r²SCAN predicts that TaNiPd6 (I4/mmm) has a PDOS(E_F) of tantalum 5d orbitals per eV per atom of Ta of 0.26, a PDOS(E_F) of nickel 3d orbitals per eV per atom of Ni of 0.29 and a PDOS(E_F) of palladium 4d orbitals per eV per atom of Pd of 0.28.
r²SCAN+U predicts that NaCd2MoF8 (Cmmm, #65) has a hole effective mass along the a axis of 5.9 m0, an effective hole mass parallel to b of 25 m0 and a hole eff. mass (c direction) of 34 m0.
r²SCAN gives Mg7Bi (Fm-3m) an absorptive part of the interband relative permittivity at 3 eV of 6.2 and an absorptive part of the interband relative permittivity at 5 eV of 1.4.
r²SCAN gives Gd-155 Mossbauer data on Gd2Ti2O7 (Cmc2_1, #36) a mean isomer shift δ with respect to a source in SmPd3 of 0.61 mm/s.